Compound; Space group; System; Method; Result
Al72PO72N23; P3m1; gap: HSE06; the Bethe-Salpeter equation (on r2SCAN's bands); Bethe-Salpeter binding energy E_b of the first singlet exciton 0.509 eV
alacranite (As8S9); -; gap: HSE06; the Bethe-Salpeter equation (on r2SCAN's bands); "Bethe-Salpeter binding energy E_b of the first singlet exciton 0.216 eV; offset above S_1 of the lowest singlet exciton that is not optically dark 42 meV"
Zn(NH3)CO3; No. 33; gap: HSE06; the Bethe-Salpeter equation (on r2SCAN's bands); "Bethe-Salpeter binding energy E_b of the first singlet exciton 1.418 eV; energy of the first bright exciton relative to the lowest singlet exciton 1198 meV; offset above S_1 of the lowest singlet exciton that is not optically dark 780 meV; singlet–triplet energy gap ΔE_ST 275.8 meV"
Na4OBr2; I4/mmm; gap: G0W0; the Bethe-Salpeter equation (on r2SCAN's bands); "Bethe-Salpeter binding energy E_b of the first singlet exciton 0.614 eV; energy of the first bright exciton relative to the lowest singlet exciton 0.000 meV; offset above S_1 of the lowest singlet exciton that is not optically dark 0.000 meV"
Mg3SeS2; Cc; gap: HSE06; the Bethe-Salpeter equation (on r2SCAN's bands); "Bethe-Salpeter binding energy E_b of the first singlet exciton 0.240 eV; energy of the first bright exciton relative to the lowest singlet exciton 0.000 meV; offset above S_1 of the lowest singlet exciton that is not optically dark 0.000 meV; first bright exciton's total oscillator strength 0.79 per nm³; oscillator strength of the first bright exciton along its strongest polarization direction 2.4 per nm³"
orthorhombic CaTiO3; Pnma; gap: G0W0; the Bethe-Salpeter equation (on r2SCAN's bands); "Bethe-Salpeter binding energy E_b of the first singlet exciton 0.448 eV; energy of the first bright exciton relative to the lowest singlet exciton 161 meV; offset above S_1 of the lowest singlet exciton that is not optically dark 161 meV; first bright exciton's total oscillator strength 0.44 per nm³; oscillator strength of the first bright exciton along its strongest polarization direction 1.3 per nm³; singlet–triplet energy gap ΔE_ST 30.5 meV"
Y6WO12; No. 148; gap: HSE06; the Bethe-Salpeter equation (on r2SCAN's bands); "Bethe-Salpeter binding energy E_b of the first singlet exciton 1.179 eV; energy of the first bright exciton relative to the lowest singlet exciton 425 meV; offset above S_1 of the lowest singlet exciton that is not optically dark 324 meV; first bright exciton's total oscillator strength 0.11 per nm³; oscillator strength of the first bright exciton along its strongest polarization direction 0.2 per nm³; singlet–triplet energy gap ΔE_ST 224.2 meV"